Computed values

compound  symmetry  system  method  averaged surface energy E_surf [J/m²]  azimuthally averaged mean surface stress (tensile > 0) [N/m]
copper vanadium oxide (Cu₂V₆O₁₅)  P1̄  (001) slab, Cu-terminated, with Cu, 2 O and 2 O beneath and, on the other side, terminated by 2 O, with 2 V beneath  r2SCAN  0.89  -0.8